According to GGA-PBEsol, In2SiCl6 in Fm-3m has a refractive index by PBEsol's electronic permittivity of 2.11 and a lowest phonon that joins the band edges of 3.0 meV.